Computed values

| Crystal | Symmetry | Method | Remark | Result |
|---|---|---|---|---|
| Zn<sub>3</sub>Cu<sub>2</sub>Rh<sub>2</sub> | R-3m | PET-OMat-S (machine-learned potential) | - | Voigt–Reuss–Hill shear modulus 35.40 GPa; Young's modulus (Voigt–Reuss–Hill average) 98.13 GPa; elastic constant C<sub>11</sub> 241.9 GPa; elastic constant C<sub>12</sub> 107.6 GPa; elastic constant C<sub>13</sub> 93.63 GPa; elastic constant C<sub>33</sub> 221.9 GPa |
| Pd<sub>3</sub>Co<sub>4</sub>FeB<sub>8</sub> | P1 | PET-OMat-S (machine-learned potential) | - | Voigt–Reuss–Hill shear modulus 91.79 GPa; Young's modulus (Voigt–Reuss–Hill average) 246.5 GPa; maximum zone-centre phonon frequency ω<sub>max</sub> of the modelled cell 788.9 cm^-1; excess enthalpy over a mechanical mixture of P21/c CoPdB<sub>2</sub> and P21/c FeCoB<sub>2</sub> 5.913 meV/atom; Poisson's ratio (Hill) 0.343; longitudinal sound velocity v<sub>l</sub> (polycrystalline) 6.832 km/s |
| Zn<sub>2</sub>Ba<sub>2</sub>PAsO | Cm | SevenNet-l3i5 (machine-learned potential) | - | Voigt–Reuss–Hill shear modulus 19.40 GPa; Young's modulus (Voigt–Reuss–Hill average) 50.69 GPa; Poisson's ratio (Hill) 0.306; longitudinal sound velocity v<sub>l</sub> (polycrystalline) 3.558 km/s; polycrystalline shear wave velocity 1.880 km/s; Debye temperature from elastic wave velocities 220.7 K |
| Al<sub>2</sub>Ga<sub>2</sub>PSb<sub>3</sub> | Pmm2 | PET-OMat-S (machine-learned potential) | - | Voigt–Reuss–Hill shear modulus 31.39 GPa; Young's modulus (Voigt–Reuss–Hill average) 78.43 GPa; maximum zone-centre phonon frequency ω<sub>max</sub> of the modelled cell 392.1 cm^-1; Poisson's ratio (Hill) 0.249; Vickers hardness (empirical model) 4.740 GPa; longitudinal sound velocity v<sub>l</sub> (polycrystalline) 4.601 km/s |
| SnAg<sub>4</sub>Pd<sub>2</sub>Mg<sub>8</sub>Si | C2/m | PET-OMAD-S (machine-learned potential) | - | Voigt–Reuss–Hill shear modulus 19.87 GPa; Young's modulus (Voigt–Reuss–Hill average) 54.50 GPa; maximum zone-centre phonon frequency ω<sub>max</sub> of the modelled cell 278.6 cm^-1; excess enthalpy over a mechanical mixture of R-3m Mg<sub>4</sub>PdAg<sub>2</sub>Sn and R-3m Mg<sub>4</sub>PdAg<sub>2</sub>Si 0.930 meV/atom; Poisson's ratio (Hill) 0.371; longitudinal sound velocity v<sub>l</sub> (polycrystalline) 4.094 km/s |
| Y4AlCl5 | C2/m | PET-MAD-S 1.6 (machine-learned potential) | - | Voigt–Reuss–Hill shear modulus 16.44 GPa; Young's modulus (Voigt–Reuss–Hill average) 41.06 GPa; Poisson's ratio (Hill) 0.248; longitudinal sound velocity v<sub>l</sub> (polycrystalline) 3.810 km/s; polycrystalline shear wave velocity 2.204 km/s; Debye temperature from elastic wave velocities 241.4 K |
| NiAg<sub>4</sub>Fe<sub>5</sub> | Pmmm | EAM (force field) | - | Voigt–Reuss–Hill shear modulus 23.35 GPa; Young's modulus (Voigt–Reuss–Hill average) 65.81 GPa; maximum zone-centre phonon frequency ω<sub>max</sub> of the modelled cell 232.2 cm^-1; Poisson's ratio (Hill) 0.409; longitudinal sound velocity v<sub>l</sub> (polycrystalline) 4.128 km/s; polycrystalline shear wave velocity 1.620 km/s |
| MoWS<sub>2</sub>Se<sub>2</sub> | C2/m | SevenNet-l3i5+D3(BJ) (machine-learned potential) | - | Voigt–Reuss–Hill shear modulus 30.99 GPa; Young's modulus (Voigt–Reuss–Hill average) 79.21 GPa; Poisson's ratio (Hill) 0.278 |
| Al<sub>2</sub>PtCo | P4/mmm | PET-OMat-S (machine-learned potential) | - | Voigt–Reuss–Hill shear modulus 81.15 GPa; Young's modulus (Voigt–Reuss–Hill average) 211.3 GPa; Poisson's ratio (Hill) 0.302; longitudinal sound velocity v<sub>l</sub> (polycrystalline) 5.444 km/s; polycrystalline shear wave velocity 2.899 km/s; Debye temperature from elastic wave velocities 407.6 K |
| CaSnSe2 | P4/mmm | PET-MAD-S 1.6 (machine-learned potential) | - | Voigt–Reuss–Hill shear modulus 29.28 GPa; Young's modulus (Voigt–Reuss–Hill average) 74.00 GPa; excess enthalpy over a mechanical mixture of Fm-3m SnSe and Fm-3m CaSe 11.14 meV/atom; Poisson's ratio (Hill) 0.264; longitudinal sound velocity v<sub>l</sub> (polycrystalline) 4.316 km/s; polycrystalline shear wave velocity 2.445 km/s |
| Pt<sub>4</sub>YSr<sub>4</sub> | C2/m | PET-OMAD-S (machine-learned potential) | doubtful: it relaxed to a cell whose proportions differ from the given one's by over 8% | Voigt–Reuss–Hill shear modulus 20.25 GPa; Young's modulus (Voigt–Reuss–Hill average) 53.78 GPa; maximum zone-centre phonon frequency ω<sub>max</sub> of the modelled cell 176.3 cm^-1; Poisson's ratio (Hill) 0.328; longitudinal sound velocity v<sub>l</sub> (polycrystalline) 3.044 km/s; polycrystalline shear wave velocity 1.540 km/s |
| Zn<sub>4</sub>Cr<sub>3</sub>Hf<sub>5</sub>N<sub>4</sub> | Cm | MACE-MPA-0 (machine-learned potential) | - | Voigt–Reuss–Hill shear modulus 58.20 GPa; Young's modulus (Voigt–Reuss–Hill average) 149.3 GPa; maximum zone-centre phonon frequency ω<sub>max</sub> of the modelled cell 385.5 cm^-1; Poisson's ratio (Hill) 0.282; longitudinal sound velocity v<sub>l</sub> (polycrystalline) 4.321 km/s; polycrystalline shear wave velocity 2.380 km/s |
| Y3PdAg2 | P4/mmm | PET-MAD-S 1.6 (machine-learned potential) | - | Voigt–Reuss–Hill shear modulus 27.48 GPa; Young's modulus (Voigt–Reuss–Hill average) 72.90 GPa; elastic constant C<sub>11</sub> 103.7 GPa; elastic constant C<sub>12</sub> 54.59 GPa; elastic constant C<sub>13</sub> 52.89 GPa; elastic constant C<sub>33</sub> 101.0 GPa |
| ZnMg<sub>3</sub>SrO<sub>5</sub> | Cm | MACE-MPA-0 (machine-learned potential) | - | Voigt–Reuss–Hill shear modulus 53.13 GPa; Young's modulus (Voigt–Reuss–Hill average) 132.7 GPa; maximum zone-centre phonon frequency ω<sub>max</sub> of the modelled cell 572.7 cm^-1; Poisson's ratio (Hill) 0.248; longitudinal sound velocity v<sub>l</sub> (polycrystalline) 6.031 km/s; polycrystalline shear wave velocity 3.490 km/s |
| Ag<sub>3</sub>Cs<sub>3</sub>AsP | R3m | PET-OMat-S+D3(BJ) (machine-learned potential) | - | Voigt–Reuss–Hill shear modulus 5.82 GPa; Young's modulus (Voigt–Reuss–Hill average) 15.92 GPa; maximum zone-centre phonon frequency ω<sub>max</sub> of the modelled cell 298.8 cm^-1; excess enthalpy over a mechanical mixture of R-3m Cs<sub>3</sub>Ag<sub>3</sub>P<sub>2</sub> and R-3m Cs<sub>3</sub>Ag<sub>3</sub>As<sub>2</sub> 1.000 meV/atom; Poisson's ratio (Hill) 0.366; longitudinal sound velocity v<sub>l</sub> (polycrystalline) 2.263 km/s |
| AuIr<sub>2</sub>Y<sub>3</sub>Mg<sub>3</sub> | P-62m | PET-MAD-S 1.6 (machine-learned potential) | - | Voigt–Reuss–Hill shear modulus 33.64 GPa; Young's modulus (Voigt–Reuss–Hill average) 89.35 GPa; elastic constant C<sub>11</sub> 122.0 GPa; elastic constant C<sub>12</sub> 58.29 GPa; elastic constant C<sub>13</sub> 75.83 GPa; elastic constant C<sub>33</sub> 116.9 GPa |
| Ga<sub>3</sub>AlCo<sub>2</sub> | Pn-3m | PET-OMat-S (machine-learned potential) | - | Voigt–Reuss–Hill shear modulus 35.78 GPa; Young's modulus (Voigt–Reuss–Hill average) 97.08 GPa; maximum zone-centre phonon frequency ω<sub>max</sub> of the modelled cell 287.4 cm^-1; excess enthalpy over a mechanical mixture of Fm-3m CoAl<sub>2</sub> and Fm-3m CoGa<sub>2</sub> -6.414 meV/atom; Poisson's ratio (Hill) 0.357; longitudinal sound velocity v<sub>l</sub> (polycrystalline) 4.984 km/s |
| InPt<sub>4</sub>Sc<sub>3</sub> | R-3m | PET-OMat-S (machine-learned potential) | - | Voigt–Reuss–Hill shear modulus 34.63 GPa; Young's modulus (Voigt–Reuss–Hill average) 95.50 GPa; elastic constant C<sub>11</sub> 195.3 GPa; elastic constant C<sub>12</sub> 114.6 GPa; elastic constant C<sub>13</sub> 94.40 GPa; elastic constant C<sub>33</sub> 187.1 GPa |
| Pb<sub>2</sub>Mg<sub>2</sub>Se<sub>3</sub>Te | P1 | PET-MAD-S 1.6 (machine-learned potential) | - | Voigt–Reuss–Hill shear modulus 19.42 GPa; Young's modulus (Voigt–Reuss–Hill average) 50.26 GPa; Poisson's ratio (Hill) 0.294; longitudinal sound velocity v<sub>l</sub> (polycrystalline) 3.232 km/s; polycrystalline shear wave velocity 1.746 km/s; Debye temperature from elastic wave velocities 193.5 K |
| AuPO4 | I-4 | MACE-MPA-0 (machine-learned potential) | - | Voigt–Reuss–Hill shear modulus 37.66 GPa; Young's modulus (Voigt–Reuss–Hill average) 90.49 GPa; elastic constant C<sub>11</sub> 177.5 GPa; elastic constant C<sub>12</sub> -35.96 GPa; elastic constant C<sub>13</sub> 33.51 GPa; elastic constant C<sub>33</sub> 58.00 GPa |
| Ag<sub>3</sub>Cu<sub>5</sub>Rb<sub>2</sub>Fr<sub>6</sub> | Fmmm | GGA-PBEsol | - | Voigt–Reuss–Hill shear modulus 6.31 GPa; Young's modulus (Voigt–Reuss–Hill average) 15.82 GPa; maximum zone-centre phonon frequency ω<sub>max</sub> of the modelled cell 77.03 cm^-1; excess enthalpy over a mechanical mixture of Pmmm Fr<sub>3</sub>RbAg<sub>4</sub> and Pmmm Fr<sub>3</sub>RbCu<sub>4</sub> 2.035 meV/atom; Poisson's ratio (Hill) 0.254; longitudinal sound velocity v<sub>l</sub> (polycrystalline) 1.792 km/s |
| Hg<sub>4</sub>PoTe<sub>3</sub> | Pm-3m | PET-MAD-S 1.6 (machine-learned potential) | - | Voigt–Reuss–Hill shear modulus 18.38 GPa; Young's modulus (Voigt–Reuss–Hill average) 49.24 GPa; maximum zone-centre phonon frequency ω<sub>max</sub> of the modelled cell 122.4 cm^-1; excess enthalpy over a mechanical mixture of Fm-3m HgPo and Fm-3m HgTe 2.013 meV/atom; Poisson's ratio (Hill) 0.339; longitudinal sound velocity v<sub>l</sub> (polycrystalline) 2.745 km/s |
| Cu<sub>4</sub>Pt<sub>7</sub> | P-1 | PET-OMAD-S (machine-learned potential) | - | Voigt–Reuss–Hill shear modulus 61.78 GPa; Young's modulus (Voigt–Reuss–Hill average) 169.4 GPa; Poisson's ratio (Hill) 0.371; longitudinal sound velocity v<sub>l</sub> (polycrystalline) 4.123 km/s; polycrystalline shear wave velocity 1.869 km/s; Debye temperature from elastic wave velocities 261.4 K |
| Ag<sub>2</sub>SrGeS<sub>4</sub> | I222 | PET-MAD-S 1.6 (machine-learned potential) | - | Voigt–Reuss–Hill shear modulus 17.70 GPa; Young's modulus (Voigt–Reuss–Hill average) 46.82 GPa; Poisson's ratio (Hill) 0.323; longitudinal sound velocity v<sub>l</sub> (polycrystalline) 3.821 km/s; polycrystalline shear wave velocity 1.955 km/s; Debye temperature from elastic wave velocities 230.6 K |
| Ni7PdSe8 | P-3m1 | SevenNet-l3i5 (machine-learned potential) | - | Voigt–Reuss–Hill shear modulus 18.21 GPa; Young's modulus (Voigt–Reuss–Hill average) 52.26 GPa; maximum zone-centre phonon frequency ω<sub>max</sub> of the modelled cell 256.2 cm^-1; excess enthalpy over a mechanical mixture of P63/mmc PdSe and P63/mmc NiSe 10.05 meV/atom; Poisson's ratio (Hill) 0.435; longitudinal sound velocity v<sub>l</sub> (polycrystalline) 4.581 km/s |
| Ti<sub>4</sub>Hf<sub>3</sub>N<sub>7</sub> | I4mm | PET-OMat-S (machine-learned potential) | - | Voigt–Reuss–Hill shear modulus 148.2 GPa; Young's modulus (Voigt–Reuss–Hill average) 372.3 GPa; elastic constant C<sub>11</sub> 460.2 GPa; elastic constant C<sub>12</sub> 199.8 GPa; elastic constant C<sub>13</sub> 120.7 GPa; elastic constant C<sub>33</sub> 490.9 GPa |
| Al<sub>2</sub>In<sub>2</sub>CaSrTeSe<sub>7</sub> | P1 | PET-MAD-S 1.6+D3(BJ) (machine-learned potential) | - | Voigt–Reuss–Hill shear modulus 18.62 GPa; Young's modulus (Voigt–Reuss–Hill average) 47.24 GPa; maximum zone-centre phonon frequency ω<sub>max</sub> of the modelled cell 386.9 cm^-1; excess enthalpy over a mechanical mixture of P422 SrCaIn<sub>2</sub>Al<sub>2</sub>Te<sub>8</sub> and P422 SrCaIn<sub>2</sub>Al<sub>2</sub>Se<sub>8</sub> 7.842 meV/atom; Poisson's ratio (Hill) 0.269; longitudinal sound velocity v<sub>l</sub> (polycrystalline) 3.575 km/s |
| NaAg2Tl3S6 | C2/m | r²SCAN | - | Voigt–Reuss–Hill shear modulus 18.14 GPa; Young's modulus (Voigt–Reuss–Hill average) 48.76 GPa; maximum zone-centre phonon frequency ω<sub>max</sub> of the modelled cell 251.3 cm^-1; excess enthalpy over a mechanical mixture of R-3m AgTlS<sub>2</sub> and R-3m NaTlS<sub>2</sub> 2.690 meV/atom; Poisson's ratio (Hill) 0.344; longitudinal sound velocity v<sub>l</sub> (polycrystalline) 3.356 km/s |
| Ga<sub>3</sub>IrCa | I4mm | PET-MAD-S 1.6 (machine-learned potential) | - | Voigt–Reuss–Hill shear modulus 20.48 GPa; Young's modulus (Voigt–Reuss–Hill average) 56.06 GPa; elastic constant C<sub>11</sub> 92.38 GPa; elastic constant C<sub>12</sub> 43.48 GPa; elastic constant C<sub>13</sub> 72.61 GPa; elastic constant C<sub>33</sub> 111.9 GPa |
| Co5 Mo1 Ru1 Ta1 | Amm2 | MACE-MPA-0 (machine-learned potential) | - | Voigt–Reuss–Hill shear modulus 102.3 GPa; Young's modulus (Voigt–Reuss–Hill average) 267.9 GPa; Poisson's ratio (Hill) 0.310; longitudinal sound velocity v<sub>l</sub> (polycrystalline) 5.727 km/s; polycrystalline shear wave velocity 3.008 km/s; Debye temperature from elastic wave velocities 433.2 K |
| CuAg<sub>5</sub> | Cm | PET-MAD-S 1.6 (machine-learned potential) | - | Voigt–Reuss–Hill shear modulus 28.73 GPa; Young's modulus (Voigt–Reuss–Hill average) 77.88 GPa; Poisson's ratio (Hill) 0.356; longitudinal sound velocity v<sub>l</sub> (polycrystalline) 3.559 km/s; polycrystalline shear wave velocity 1.685 km/s; Debye temperature from elastic wave velocities 221.8 K |
| In<sub>3</sub>AlLa<sub>4</sub>O<sub>4</sub> | I4mm | MACE-MPA-0 (machine-learned potential) | - | Voigt–Reuss–Hill shear modulus 20.00 GPa; Young's modulus (Voigt–Reuss–Hill average) 53.04 GPa; maximum zone-centre phonon frequency ω<sub>max</sub> of the modelled cell 479.5 cm^-1; excess enthalpy over a mechanical mixture of P4/nmm LaInO and P4/nmm LaAlO 1.101 meV/atom; Poisson's ratio (Hill) 0.326; longitudinal sound velocity v<sub>l</sub> (polycrystalline) 3.634 km/s |